{"formula": "Re4S4Te3Se", "sg": "R3m", "case": "+0.5% biaxial strain in the (0001) plane", "xc": "rev-vdW-DF2", "density of states within about 0.4 eV of the Fermi level [states/eV per atom]": 0.120, "energy relative to the unstrained cell [meV/atom]": 0.569, "mean in-plane stress, positive in tension [GPa]": 0.866}
{"formula": "paramontroseite vanadium dioxide", "case": "under biaxial strain of +1.2% in the (010) plane", "xc": "DFT (PBEsol)", "density of states within about 0.4 eV of the Fermi level [states/eV per atom]": 0.510, "spin polarisation near the Fermi level [%]": 86.56, "largest spin moment on one atom [μB]": 0.846, "energy relative to the unstrained cell [meV/atom]": 1.728, "mean in-plane stress, positive in tension [GPa]": 2.164}
{"formula": "HfZrPt4Ni2", "sg": "I4/mmm, no. 139", "xc": "DFT-LDA", "density of states within about 0.4 eV of the Fermi level [states/eV per atom]": 0.326, "highest zone-centre vibration of the computed cell [cm⁻¹]": 238.9, "energy of mixing from HfPt2Ni and ZrPt2Ni in the P4/mmm structure [meV/atom]": 0.566}
{"formula": "MgCdSc8Zr2", "sg": "I4/mmm", "case": "+1.6% biaxial strain in the (110) plane, other dimensions held", "xc": "DFT-LDA", "density of states within about 0.4 eV of the Fermi level [states/eV per atom]": 1.516}
{"formula": "Ba2SrLa3Ca6", "sg": "I4mm, no. 107", "xc": "r2SCAN meta-GGA", "density of states within about 0.4 eV of the Fermi level [states/eV per atom]": 1.418, "highest zone-centre vibration of the computed cell [cm⁻¹]": 150.7, "energy of mixing from BaSr2Ca3 and BaLa2Ca3 in the P4/mmm structure [meV/atom]": 14.43}
{"formula": "CoPb2", "sg": "I4/mcm, no. 140", "xc": "DFT (PBEsol)", "density of states within about 0.4 eV of the Fermi level [states/eV per atom]": 0.910, "shear modulus (Hill average) [GPa]": 36.66, "Young's modulus (Hill average) [GPa]": 96.72, "elastic constant C11 [GPa]": 160.4, "elastic constant C12 [GPa]": 50.97, "elastic constant C13 [GPa]": 57.98}
{"formula": "rhombohedral LaCuO3", "xc": "DFT (PBEsol)", "density of states within about 0.4 eV of the Fermi level [states/eV per atom]": 0.263}
{"formula": "V10InGa", "sg": "C2/m", "xc": "DFT-LDA", "density of states within about 0.4 eV of the Fermi level [states/eV per atom]": 1.022}
{"formula": "SrZnHgAl2", "sg": "Cmcm", "xc": "SCAN", "density of states within about 0.4 eV of the Fermi level [states/eV per atom]": 0.351}
{"formula": "HfTaPdSb3", "sg": "I212121, no. 24", "xc": "HSE06 hybrid DFT", "density of states within about 0.4 eV of the Fermi level [states/eV per atom]": 0.429}
{"formula": "inverse spinel iron(II,III) oxide", "xc": "DFT (PBEsol)", "density of states within about 0.4 eV of the Fermi level [states/eV per atom]": 0.861, "spin polarisation near the Fermi level [%]": -94.01, "largest spin moment on one atom [μB]": 3.148, "measured": "ordered moment 3.7 μB (powder, for Fe, 298 K, B (octahedral) site, room temperature uncertain)"}
{"formula": "Pt2B", "sg": "Pnnm, no. 58", "xc": "r²SCAN-L", "density of states within about 0.4 eV of the Fermi level [states/eV per atom]": 0.286}